sapphire (Al<sub>2</sub>O<sub>3</sub>), Ru substitutional on Al, charge -2, spin 1/2, about C1 symmetry, nucleus: Al with 6 O at 1.75 to 2.02 Å, 3.53 Å from the atom with the most spin / r2SCAN on HSE06 geometries (remark: this charge is never the stable one; the isotropic part lacks core polarization) / isotropic component of the aluminum-27 hyperfine interaction: 6.75 MHz / axial part b of the aluminum-27 hyperfine interaction (A∥ = A<sub>iso</sub> + 2b): 0.69 MHz
wurtzite AlN in P6<sub>3</sub>mc, hexagonal, Ag substitutional on Al, charge -1, spin 1/2, about C3v symmetry, nucleus: Al with 4 N at 1.86 to 1.91 Å, 1.86 Å from the atom with the most spin, mean of 3 alike / HSE06 (remark: the isotropic part lacks core polarization) / isotropic component of the aluminum-27 hyperfine interaction: -14.8 MHz / axial part b of the aluminum-27 hyperfine interaction (A∥ = A<sub>iso</sub> + 2b): 0.46 MHz